{"compound": "ReB3", "space_group": "#187", "method": "r²SCAN", "density [g/cm³]": 10.81, "energy above competing phases [meV/atom]": 28, "cohesive energy [eV/atom]": 6.79, "states at Fermi level [per eV per atom]": 0.15}
{"compound": "MnFe2Ga3", "space_group": "#65", "method": "r²SCAN", "density [g/cm³]": 7.86, "energy above competing phases [meV/atom]": 9, "cohesive energy [eV/atom]": 3.67, "states at Fermi level [per eV per atom]": 0.43}
{"compound": "AlF3", "space_group": "#221", "method": "r²SCAN", "density [g/cm³]": 3.00, "energy above competing phases [meV/atom]": 10, "cohesive energy [eV/atom]": 5.42, "expt.": "AlF3 (R-3c): density 3.2 g/cm³, cohesive energy 2067.5 kJ/mol, or 5.3571 eV per atom (298 K, enthalpy of atomisation at 298.15 K)"}
{"compound": "B1 LiCl", "method": "r²SCAN", "density [g/cm³]": 2.11, "energy above competing phases [meV/atom]": -2017, "cohesive energy [eV/atom]": 3.51, "expt.": "density 2.07 g/cm³ (rock-salt), cohesive energy 3.58 eV per atom (NaCl type)"}
{"compound": "Sm-type Gd", "method": "r²SCAN", "density [g/cm³]": 7.61, "energy above competing phases [meV/atom]": 21, "cohesive energy [eV/atom]": 4.00, "states at Fermi level [per eV per atom]": 0.75, "expt.": "Gd (P63/mmc): cohesive energy 95 kcal/mol; Gd (hcp, P63/mmc): density 7.9 g/cm³"}
{"compound": "TiTe5", "space_group": "Cmcm", "method": "r2SCAN+D4", "density [g/cm³]": 5.87, "energy above competing phases [meV/atom]": 4, "states at Fermi level [per eV per atom]": 0.10}
{"compound": "RbInTe2", "space_group": "#140", "method": "r2SCAN+rVV10", "density [g/cm³]": 5.27, "energy above competing phases [meV/atom]": -83, "cohesive energy [eV/atom]": 3.02}
{"compound": "CaZn15V16O48", "space_group": "#1", "method": "r2SCAN+U", "density [g/cm³]": 4.97, "energy above competing phases [meV/atom]": 39}
{"compound": "Hf3Pt3Zn2", "space_group": "P63/mcm", "method": "r²SCAN", "density [g/cm³]": 14.88, "energy above competing phases [meV/atom]": 64, "cohesive energy [eV/atom]": 5.83, "states at Fermi level [per eV per atom]": 0.62}
{"compound": "CaBi4O9", "space_group": "#13", "method": "r²SCAN", "density [g/cm³]": 8.23, "energy above competing phases [meV/atom]": 26, "cohesive energy [eV/atom]": 4.04}
{"compound": "Hf5ZrOs4", "space_group": "P4/mmm", "method": "r²SCAN", "density [g/cm³]": 15.98, "energy above competing phases [meV/atom]": 20, "cohesive energy [eV/atom]": 7.60, "states at Fermi level [per eV per atom]": 0.41}
{"compound": "InCl3", "space_group": "#12", "method": "r²SCAN", "density [g/cm³]": 3.27, "energy above competing phases [meV/atom]": -342, "cohesive energy [eV/atom]": 2.97, "expt.": "density 3.46 g/cm³ (298 K), cohesive energy 2.92 eV per atom (heats of formation)"}
{"compound": "β-NaVO3", "space_group": "#62", "method": "r²SCAN", "density [g/cm³]": 2.96, "energy above competing phases [meV/atom]": 10, "cohesive energy [eV/atom]": 5.35, "expt.": "density 2.877 g/cm³ (β, metamunirite, synthetic, specific gravity)"}
{"compound": "Ba2CuAlF9", "space_group": "P21", "method": "r2SCAN+U", "density [g/cm³]": 4.90, "energy above competing phases [meV/atom]": 16}
{"compound": "CdGaON", "space_group": "#29", "method": "r2SCAN+rVV10", "density [g/cm³]": 6.62, "energy above competing phases [meV/atom]": 49, "cohesive energy [eV/atom]": 3.98}
{"compound": "Lu2Pt", "space_group": "#62", "method": "r²SCAN", "density [g/cm³]": 13.06, "energy above competing phases [meV/atom]": -57, "cohesive energy [eV/atom]": 5.83, "states at Fermi level [per eV per atom]": 0.80}
{"compound": "ordered Rb0.75Na0.25NbP2O8", "space_group": "#1", "method": "HSE", "density [g/cm³]": 2.97, "energy above competing phases [meV/atom]": 9}
{"compound": "MnIn15Sb8P8", "space_group": "#5", "method": "r2SCANh", "density [g/cm³]": 5.27, "energy above competing phases [meV/atom]": 51}
{"compound": "Dy2Se3", "space_group": "Pnma", "method": "HSE06+D3", "density [g/cm³]": 8.10, "energy above competing phases [meV/atom]": -86}
{"compound": "TaFe2B2", "space_group": "#26", "method": "r²SCAN", "density [g/cm³]": 10.41, "energy above competing phases [meV/atom]": 91, "cohesive energy [eV/atom]": 6.34, "states at Fermi level [per eV per atom]": 0.41}
{"compound": "Ag2S", "space_group": "#63", "method": "r2SCAN+rVV10", "density [g/cm³]": 7.09, "energy above competing phases [meV/atom]": -46, "cohesive energy [eV/atom]": 3.25, "expt.": "Ag2S (P21/c): cohesive energy 3.03 eV per atom (heats of formation); Ag2S (beta): density 7.32 g/cm³ (298 K)"}
{"compound": "YIrGa", "space_group": "#62", "method": "r²SCAN", "density [g/cm³]": 10.25, "energy above competing phases [meV/atom]": -26, "cohesive energy [eV/atom]": 5.64, "states at Fermi level [per eV per atom]": 0.55}
{"compound": "Li2ZnSnS4", "space_group": "#31", "method": "r2SCAN+rVV10", "density [g/cm³]": 3.22, "energy above competing phases [meV/atom]": 0, "cohesive energy [eV/atom]": 3.62, "expt.": "Li2ZnSnS4 (phase not stated): density 3.173 g/cm³ (calculated from X-ray cell)"}
{"compound": "Cu8In4Al4OS15", "space_group": "#1", "system": "NM calculation", "method": "HSEsol", "density [g/cm³]": 4.27}